Simulation summary

calcium zinc phosphide CaZn2P2 (P-3m1), (10-10) plane strained biaxially by -3% | MACE-MPA-0+D3(BJ) (machine-learned potential) | lowest optical phonon at the zone centre (negative if imaginary): 103.2 cm⁻¹